Crystal	Functional	Remark	ΔE_diss(0 K) [eV]
gas-phase dissociation Ta(NEt)F3⁻ → TaF3 + NEt⁻	ωB97M-V//ωB97X-D3(BJ)	not checked against measurements	6.05